compound & symmetry & case & theory & remark & distance between the Ti-N neighbours that the load stretches most (at 15% tensile strain) [Å] & distance between the Ti-N neighbours that the load stretches most (at 17.5% tensile strain) [Å] & distance between the Ti-N neighbours that the load stretches most (at 20% tensile strain) [Å] & distance between the Ti-N neighbours that the load stretches most (at 22.5% tensile strain) [Å] & distance between the Ti-N neighbours that the load stretches most (at 25% tensile strain) [Å] & distance between the Ti-N neighbours that the load stretches most (at 27.5% tensile strain) [Å] \\
\hline
cubic TiN (titanium(III) nitride) & Fm$\bar{3}$m, #225 & [110] tensile deformation with full transverse and shear relaxation & r²SCAN & past the first instability in r2SCAN & 2.248 & 2.275 & 2.301 & 2.326 & 2.354 & 2.382 \\